DFT results

| Formula | Space group | Case | measured | Method | Remark | Result |
|---|---|---|---|---|---|---|
| orthorhombic ZrNb2(0 1 0) surface | Fmmm, orthorhombic | 9.9 Å film | - | PW91 | doubtful: it includes the strain energy of another functional's geometry | specific surface energy 1.7 J/m² |
| trigonal MgGeN2 | P3m1, trigonal | V_Mg× center, 36-atom cell, from the pure elements | - | PBE+D3(BJ) | doubtful: it includes the strain energy of another functional's geometry | defect formation energy 6.2 eV |
| rock-salt MgSe | Fm-3m | P substituting for Se, 1 in 27 | - | DFT-PBE | - | cell parameter a 5.504 Å; average distance from the dopant site to its 6 nearest neighbors 2.668 Å; ΔV_atom/V_atom -0.273 % |
| PbCdSSe | R3m | (11-20) surface, 8.3 Å film | - | PET-OMAD-S (machine-learned potential) | - | specific surface energy 0.4 J/m² |
| orthorhombic Fe3Co2Pd | Cmmm, orthorhombic | - | - | DFT-PBE | - | electronic DOS in a window of about ±0.2 eV centered on the Fermi energy 0.950 states/eV per atom; spin polarisation in the vicinity of the Fermi level -72.12 %; largest atomic spin magnetic moment 2.946 μ_B |
| tetragonal AgInSe2 | - | - | a = 6.09 Å (chalcopyrite, 300 K), density 5.82 g/cm³ (chalcopyrite, 298 K) | DFT-PBE | - | cell parameter a 6.189 Å; cell parameter along the c axis 12.05 Å; density 5.478 g/cm3; mean NN distance 2.649 Å; minimum nearest-neighbour distance 2.642 Å |
| orthorhombic ordered Cd0.5Mg0.5BrI | Pmm2, orthorhombic | Te_I center (next to 2 Cd), 1 in 8 | - | PBE+D3(BJ) | - | substitution energy 1.9 eV |
| hexagonal PdCo2 | P6_3/mmc, hexagonal | - | - | DFT-PBE | - | electronic DOS in a window of about ±0.2 eV centered on the Fermi energy 1.240 states/eV per atom; spin polarisation in the vicinity of the Fermi level -79.68 %; largest atomic spin magnetic moment 1.927 μ_B |
| CoNi2Si6 | Immm | (100) surface, 5.6 Å film | - | SevenNet-0 (machine-learned potential) | - | specific surface energy 1.0 J/m² |
| hexagonal NbCo6Ge6 | P6/mmm, hexagonal | - | - | DFT-PBE | - | electronic DOS in a window of about ±0.4 eV centered on the Fermi energy 0.720 states/eV per atom |
| Ga5AlN6 | Cm | neutral Ga vacancy (site 4 of 5), 36-atom cell | - | DFT-PBE | - | net spin magnetisation per cell 2.998 μ_B; largest atomic spin magnetic moment 0.426 μ_B |
| MgTe | - | (11-20) slab, about 9 Å thick | - | LAK | - | electron affinity (EA) 2.8 eV |
| orthorhombic TiGeSi | Fdd2, orthorhombic | - | - | DFT-PBEsol | - | ΔEf -0.6 eV/atom |
| rhombohedral RuIr(11-20) surface | R-3m, rhombohedral | 6.8 Å film | - | PET-OMAD-S (machine-learned potential) | - | specific surface energy 3.2 J/m² |
| rutile VO2(1 0 0) surface | - | 4.6 Å film | VO2 (P21/c): work function 4.81 eV | DFT (LDA) | - | WF 5.6 eV |
| monoclinic Pb3ZrTi2O9 | Pm, monoclinic | Hf_Ti center (5-fold site), 1 in 4 | - | DFT-PBEsol | - | cell parameter a 5.790 Å; b-axis length 4.005 Å; cell parameter along the c axis 9.014 Å; average distance from the dopant site to its 5 nearest neighbors 2.042 Å; ΔV_atom/V_atom 1.611 % |